| formula | symmetry | system | experiment | theory | remark | result |
|---|---|---|---|---|---|---|
| molybdenum disulphide (MoS2) | - | substitutional Fe on the Mo site (FeMo) in a sheet, 1-in-12 replacement | - | GGA-PBE | - | maximum local spin moment 1.177 μB |
| Mg2AgCuSb2 | R3m | - | - | GGA-PBE | - | lattice parameter along the a axis 4.533 Å; c-axis length 22.26 Å |
| CrB-type ZrNi(010) slab | - | 15.0 Å thick film | bulk ZrNi (CrB type, Cmcm): band gap = 0 eV (a metal, no gap) | LDA | - | computed bandgap 0.00 eV |
| quartz-type germania | - | - | formation enthalpy = -551 kJ/mol (hexagonal, 298 K) | PW91 | doubtful: it includes the strain energy of another functional's geometry | E_form -1.59 eV atom⁻¹ |
| Sc3YAl2N6 | Cm | C substituting for N (site 6 of 6), 16.7% C | - | r²SCAN | - | lattice parameter along the a axis 11.98 Å; cell parameter along the b axis 3.545 Å; c-axis length 7.794 Å; mean dopant–neighbour distance over the 5 closest atoms 2.314 Å; per-atom volume change ΔV/V0 3.155 % |
| rhombohedral gallium aluminum oxide (GaAlO3) | R-3, No. 148 | - | - | SevenNet-0 (machine-learned potential) | - | E_form -2.45 eV atom⁻¹ |
| monoclinic ordered Hf0.75Zr0.25Se2 | C2/m, No. 12 | atomically thin sheet, 1 ML | - | r2SCAN+rVV10 | doubtful: it includes the strain energy of another functional's geometry | E_form -1.48 eV atom⁻¹ |
| cubic TiMo intermetallic | Pm-3m, No. 221 | - | - | r²SCAN | - | D(E) averaged from about 0.4 eV below to about 0.4 eV above EF 1.484 states/eV per atom |
| rhombohedral ordered In0.2Ga0.8As0.8Sb0.2(11-20) slab | R3m, No. 160 | 4.1 Å thick film | - | r²SCAN | doubtful: it includes the strain energy of another functional's geometry | E_surf 0.47 J/m^2 |
| Li2O | Fm-3m | (111) surface, 7.9 Å film | - | GGA-PBEsol | - | average nearest-neighbor distance 1.976 Å; film thickness (nucleus to nucleus) 6.545 Å; shortest interatomic distance d_min 1.969 Å |
| AlGaN2 | P-4m2 | - | - | r²SCAN | - | E_form -1.13 eV atom⁻¹ |
| matlockite-type calcium hydride bromide | - | - | - | PBE+D3(BJ) | - | computed bandgap 3.86 eV |
| tetragonal ordered Hf0.5Zr0.5O2 | I41/a, No. 88 | neutral Zr vacancy defect (VZr), cell size N_atoms = 24 | - | GGA-PBE | - | computed widest DOS gap near the Fermi level EF 3.864 eV; computed HOMO-LUMO gap 0.000 eV |
| hexagonal CoAg2Sn2 intermetallic | P-6m2, No. 187 | (11-20) surface plane, 6.6 Å thick film | - | GGA-PBE | doubtful: it includes the strain energy of another functional's geometry | E_surf 0.78 J/m^2 |
| orthorhombic silicon disulfide | - | - | - | HSE06@PBE | - | computed widest DOS gap near the Fermi level EF 3.824 eV; computed HOMO-LUMO gap 3.824 eV |
| cubic germanium nitride (Ge3N4) | I-43d, No. 220 | neutral Ge interstitial (Ge_i), 28-atom simulation cell, N-rich chemical potentials | - | MACE-MPA-0+D3(BJ) (machine-learned potential) | - | formation energy 7.37 eV |